Calculated properties

We ran PBE on BeWO4 (beryllium tungstate) (F-43m, no. 216) (remark: doubtful) and found that its hole conductivity effective mass (directional harmonic mean) is 1.990 m_0.